First-principles data

tetragonal YNbO4, under biaxial strain of +1% in the (001) plane by DFT-PBEsol → median photon energy of the optical transitions 7.823 eV, E_strain 2.271 meV per atom, mean biaxial stress (tension positive) 3.257 GPa
monoclinic MgAg2GeSe4 (C2) by hybrid DFT (HSE06) → median photon energy of the optical transitions 5.994 eV
tetragonal MgCd2HgS4 (I-42m) by r2SCAN+D3(BJ) → median photon energy of the optical transitions 6.096 eV
Zn2Cd2SSe3 (P-421m), on the lattice of Mg2Zn2SSe3 by WC → median photon energy of the optical transitions 5.174 eV
tetragonal SbGaO2Se (P4mm) by DFT (r2SCAN) → median photon energy of the optical transitions 4.823 eV
α-SrAl2O4, under biaxial strain of -1% in the (010) plane by DFT-PBEsol → median photon energy of the optical transitions 10.63 eV, E_strain 1.446 meV per atom, mean biaxial stress (tension positive) -1.510 GPa
tetragonal CsTlSe (P4/nmm) by HSE06+BSE → median photon energy of the optical transitions 3.759 eV
In2GaAlN4 (Amm2), -0.5% uniaxial strain along [100] by HSE06+BSE → median photon energy of the optical transitions 6.195 eV
Ruddlesden-Popper Ba2ZrO4 (I4/mmm), +3% uniaxial strain along [001] by OFR2 → median photon energy of the optical transitions 8.030 eV, E_strain 6.963 meV per atom, uniaxial normal stress (compression negative) 4.465 GPa
orthorhombic NaCuIn2Se4 (Aem2) by hybrid DFT (HSE06) → median photon energy of the optical transitions 4.777 eV
Ge (P43212), -1.5% biaxial strain in the (100) plane by DFT (r2SCAN) → median photon energy of the optical transitions 2.613 eV, E_strain 5.236 meV per atom, mean biaxial stress (tension positive) -2.447 GPa
orthorhombic RbScGaF7 (Amm2) by evGW0@r2SCAN → median photon energy of the optical transitions 18.59 eV
rhombohedral Ti2PtNiSi2 (R3m), -1.2% axial strain in the [11-20] direction by DFT (r2SCAN) → median photon energy of the optical transitions 2.978 eV, E_strain 1.661 meV per atom, uniaxial normal stress (compression negative) -2.659 GPa
rhombohedral PbGe3Te4 (R3m) by DFT (r2SCAN) → median photon energy of the optical transitions 2.369 eV
rhombohedral Mg2InSbO6 (R3), +2% axial strain in the [0001] direction by DFT (r2SCAN) → median photon energy of the optical transitions 9.733 eV, E_strain 2.923 meV per atom, uniaxial normal stress (compression negative) 4.478 GPa
cyclohexasulfur (S), under biaxial strain of -2.25% in the (11-20) plane by r2SCAN+rVV10 → median photon energy of the optical transitions 5.788 eV, E_strain 2.571 meV per atom, mean biaxial stress (tension positive) -0.786 GPa
cubic Li9NTe3 (Pm-3m) by HSE06+BSE → median photon energy of the optical transitions 4.739 eV
trigonal YLuN2 (P-3m1), at a pressure of 4 GPa by MS1 → median photon energy of the optical transitions 3.630 eV
cubic FrKScAgCl6 (F-43m) by TM → median photon energy of the optical transitions 8.658 eV
ZrSe3 (P21/m) by LAK → median photon energy of the optical transitions 4.534 eV
trigonal KNiO6I (P312), +1.2% axial strain in the [0001] direction by DFT (r2SCAN) → median photon energy of the optical transitions 4.028 eV, E_strain 0.151 meV per atom, uniaxial normal stress (compression negative) 0.648 GPa
BeCd3Se2Te2 (Pmm2), on the lattice of BeHg3Se2Te2 by DFT (r2SCAN) → median photon energy of the optical transitions 5.054 eV
Mg2C3 (Pnnm) by AM05 → median photon energy of the optical transitions 4.635 eV
Na2Li2TiS2O2 (C2/m) by mBJ → median photon energy of the optical transitions 5.138 eV
monoclinic Na4AlGaF10 (C2/m), applied [100]–[010] shear of +3.6% by DFT (r2SCAN) → median photon energy of the optical transitions 16.44 eV, E_strain 0.910 meV per atom, shearing stress 0.633 GPa
rhombohedral K5H4Cl (R-3m) by WC → median photon energy of the optical transitions 6.908 eV
Ga2Al4P5As (P3m1), -4.5% biaxial strain in the (0001) plane, other dimensions held by DFT-PBEsol → median photon energy of the optical transitions 4.726 eV, E_strain 60.44 meV per atom, mean biaxial stress (tension positive) -11.27 GPa
trigonal HfSn3S6Se2 (P3m1) by TM → median photon energy of the optical transitions 4.941 eV
SrCu2GeS4 (P3221) by DFT-PBEsol → median photon energy of the optical transitions 4.610 eV
tetragonal CsKCu2C4 (P4/mmm) by DFT (r2SCAN) → median photon energy of the optical transitions 4.475 eV
orthorhombic BNH5Br (Cmc21) by r2SCAN+D3(BJ) → median photon energy of the optical transitions 10.04 eV
orthorhombic ZnGeP2 (Fdd2) by sX-LDA → median photon energy of the optical transitions 4.610 eV